## triclinic Ta3Nb5P8 (P1, No. 1), silicon substitutional on phosphorus (site 1 of 5), site fraction 1/16
DFT (r2SCAN) results
unit cell dimension a: 4.726 angstrom
lattice constant b: 6.181 angstrom
lattice constant c: 9.450 angstrom
average distance from the dopant site to its 6 nearest neighbors: 2.571 angstrom
relative change in volume per atom: 0.398 %

## monoclinic Hf3TiS4Se4 (Cm, No. 8)
rVV10 results
frequency of the lowest Γ-point optical mode (negative values denote imaginary frequencies): -89.09 1/cm

## monoclinic Fe8Ni2In3Ga (Pm, No. 6)
DFT (PBEsol) results
average bond length from Ga to its 14 closest atoms: 2.731 angstrom
average bond length from In to its 14 closest atoms: 2.786 angstrom

## Pt3Pd (P63/mmc)
DFT (r2SCAN) results
ΔEf: 0.03 eV atom⁻¹

## tetragonal Ti3WCo2 (P4/mmm, No. 123)
SevenNet-0 (machine-learned potential) results
remark: without LO-TO splitting
highest Γ-point phonon frequency: 232 1/cm

## orthorhombic Ga7PAs2Sb4 (Imm2, No. 44)
TASK results
calculated maximum gap around the Fermi energy: 0.869 eV
calculated occupied-unoccupied gap: 0.869 eV

## monoclinic Y2Pt8P (Cm, No. 8)
SCAN+rVV10 results
DOS within ~0.4 eV of EF: 0.418 states/eV per atom

## tetragonal SrRh2Zn2 (I4/mmm, No. 139), neutral vacant rhodium site (4-fold site), relative to the pure elements, supercell of 30 atoms
hybrid DFT (HSE06) results
remark: doubtful: it includes the strain energy of another functional's geometry
ΔEf: 0.62 eV

## orthorhombic strontium thiogallate (Cccm, No. 66), potassium substitutional on strontium, site fraction 1/4
DFT (r2SCAN) results
unit cell dimension a: 6.049 angstrom
lattice constant b: 10.59 angstrom
lattice constant c: 10.62 angstrom
average distance from the dopant site to its 8 nearest neighbors: 3.248 angstrom
relative change in volume per atom: 1.774 %

## trigonal Au2AgInSb (P3m1, No. 156)
DFT (r2SCAN) results
mean atomic volume: 22.5 Å3/atom

## (11-20) rhombohedral sodium hydrogen sulfide surface (R3m, No. 160), 19.9 Å thick
DFT-LDA results
calculated minimum direct band gap: 2.894 eV

## orthorhombic Ga2Al2P3As (Cmm2, No. 35)
hybrid DFT (HSE06) results
unit cell dimension a: 7.804 angstrom
lattice constant b: 7.803 angstrom
lattice constant c: 5.514 angstrom
theoretical density: 3.573 g/cm^3
mean nearest-neighbour (NN) spacing: 2.381 angstrom
average bond length from Al to its 4 closest atoms: 2.387 angstrom

## huntite-type TmAl3B4O12, neutral vacant boron site (site 1 of 2), 40-atom simulation cell
HISS results
calculated maximum gap around the Fermi energy: 2.892 eV
calculated occupied-unoccupied gap: 1.499 eV
total spin magnetic moment of the cell: 7 μ_B
largest single-site spin moment (m_max): 1.983 μ_B

## cubic perovskite strontium metasilicate, calcium substitutional on strontium, site fraction 1/8
vdW-DF-cx results
substitution energy E_sub: -0.31 eV

## monoclinic Hf5C4N (C2/m, No. 12), neutral vacant hafnium site (next to 4 C and 2 N), relative to the pure elements, supercell of 30 atoms
r2SCAN+D3(BJ)-ATM results
remark: doubtful: it includes the strain energy of another functional's geometry
ΔEf: 7.72 eV

## hexagonal Ti5CuSb3 (P6_3/mcm, No. 193), germanium substitutional on antimony, site fraction 1/12
r2SCAN+SOC results
remark: doubtful: it includes the strain energy of another functional's geometry
substitution energy E_sub: -0.12 eV

## rhombohedral Nb2V3Fe (R-3m, No. 166), manganese substitutional on iron, site fraction 1/4
MS-B86bl results
remark: doubtful: it includes the strain energy of another functional's geometry
substitution energy E_sub: -0.18 eV

## rhombohedral La6ZrO12 (R-3, No. 148)
DFT (r2SCAN) results
unit cell dimension a: 10.43 angstrom
lattice constant c: 9.905 angstrom

## (110) orthorhombic Mg2MnGaN4 surface (Pmn2_1, No. 31), 8.5 Å thick
WC results
largest single-site spin moment (m_max): 1.667 μ_B

## (101) tetragonal Au5Ag4Ge surface (P4/mmm, No. 123), 5.7 Å thick
hybrid DFT (HSE06) results
DOS within ~0.2 eV of EF: 0.199 states/eV per atom

## Ni2PtF8, (001) film, about 8 Å thick (on the ordered crystal's own axes)
DFT (r2SCAN) results
remark: not the ground state
total magnetic moment per atom: 0.36 μB/atom

## rhombohedral SrPd2Al (R-3m, No. 166), barium substitutional on strontium, site fraction 1/8
hybrid DFT (HSE06) results
remark: doubtful: it includes the strain energy of another functional's geometry
substitution energy E_sub: 0.16 eV

## (010) orthorhombic thallium(I) triiodide surface (Pnma, No. 62), 12.4 Å thick
hybrid DFT (HSE06) results
mean nearest-neighbour (NN) spacing: 3.038 angstrom
distance between the top and bottom atomic planes of the slab: 10.34 angstrom
shortest interatomic distance: 2.819 angstrom

## trigonal Hf3MoC2Si2 (P3m1, No. 156), neutral molybdenum-on-hafnium antisite (site 3 of 3), relative to the pure elements, supercell of 32 atoms
hybrid DFT (HSE06) results
remark: doubtful: it includes the strain energy of another functional's geometry
ΔEf: 1.70 eV

## monoclinic HfTaS2Se2 (Cm, No. 8), sheet, 2L
DFT-LDA results
DOS within ~0.2 eV of EF: 0.382 states/eV per atom

## cubic Ba2ScFeO6 (Fm-3m, No. 225), neutral vacant scandium site, 40-atom simulation cell
r2SCAN+rVV10 results
remark: not the ground state
total spin magnetic moment of the cell: 15 μ_B
largest single-site spin moment (m_max): 2.421 μ_B

## monoclinic GaB3N2P2 (Cm, No. 8), indium substitutional on gallium (3-fold site), site fraction 1/4
DFT (r2SCAN) results
DOS within ~0.4 eV of EF: 0.098 states/eV per atom

## Ag2Al (Cm), neutral Ag vacancy (site 1 of 4), 36-atom cell, Al-rich
PET-OMat-S (machine-learned potential) results
ΔEf: 0.65 eV

## monoclinic Mo2Sn3Te10 (C2/m, No. 12)
hybrid DFT (HSE06) results
DOS within ~0.4 eV of EF: 0.437 states/eV per atom

## (100) orthorhombic iridium monoboride surface (Cmcm, No. 63), 6.0 Å thick
DFT (r2SCAN) results
DOS within ~0.2 eV of EF: 0.388 states/eV per atom

## Hg3ZnSe4 (I-42m)
hybrid DFT (HSE06) results
mean atomic volume: 27.7 Å3/atom

## (101) tetragonal Y2RhAl4Ge2 surface (I4/mmm, No. 139), 8.1 Å thick
DFT-LDA results
E_vac − EF: 4.13 eV